Calculated properties

We ran TASK on r2SCAN geometries on InAlP2 in space group P-4m2 doped to 1.4×10²¹ cm⁻³ with Ge on the P sublattice (6.25% of sites) (ordered alloy phase, periodic dopants in the neutral charge state, undoped r2SCAN lattice vectors, spin-orbit effects omitted) (remark: not checked against measurements; its carriers are neither clearly free nor bound; the valence band edge is ill-defined) and found that its mean energy of the majority-spin Ge p level in the valence band (above the valence band edge) is -0.44 eV, its bottom of the majority-spin Ge p level in the valence band (above the valence band edge) is -0.78 eV, its top of the majority-spin Ge p level in the valence band (above the valence band edge) is -0.22 eV, its filling of the majority-spin Ge p level in the valence band is 100 % and its share on Ge of the majority-spin Ge p level in the valence band is 28 %.